{"compound": "Ba4SrAu2S4O4", "space_group": "Immm", "method": "DFT (r2SCAN)", "highest zone-centre vibration of the computed cell [cm⁻¹]": 480.9}
{"compound": "hexagonal Zr₆NiGa₂", "space_group": "P-62m", "method": "PET-OMat-S (machine-learned potential)", "highest zone-centre vibration of the computed cell [cm⁻¹]": 212.1}
{"compound": "orthorhombic Ti₃SnO₈", "space_group": "C222", "method": "DFT-PBEsol", "highest zone-centre vibration of the computed cell [cm⁻¹]": 795.5, "energy of mixing from TiO2 and SnO2 in the I41/amd structure [meV/atom]": 21.81}
{"compound": "orthorhombic In₂AlGaNSb₃", "space_group": "Pmm2", "method": "DFT (r2SCAN)", "highest zone-centre vibration of the computed cell [cm⁻¹]": 496.7}